Computed values

When HfZr3P4 [P-3m1] (P-3m1 order with 20% unlike pairs) is calculated with DFT (PBEsol), the cell volume per atom is 18.0 A^3/atom.

When Ru3CuGa4 [R-3m] (at p = 12 GPa) is calculated with DFT (r2SCAN), the cell volume per atom is 12.7 A^3/atom.